Simulation summary

Calculations on an O atom (neighbours Ga at 1.88 Å (which has 4 O), In at 2.12 Å (5 O), In at 2.20 Å (5 O), In at 2.51 Å (5 O); 2.2 Å from the defect) at an O vacancy holding one H (charge +1; as H on metal; the missing O was bonded to 2 In and 1 Ga; nearest metals Ga at 1.8 Å, In at 2.3 Å, In at 2.4 Å, Ga at 3.3 Å and Zn at 3.4 Å) in low-density a-InGaZnO$_{4}$ (ρ = 4.75 g/cm³) with HSE06 ΔSCF on r2SCAN geometries (remark: not checked against measurements; a learned potential made the glass; without the cell's charged background, about 0.2 eV higher per unit of positive charge) yield a core-level O 1s binding-energy shift (relative to its element's mean in the defect-free film) of 0.70 eV.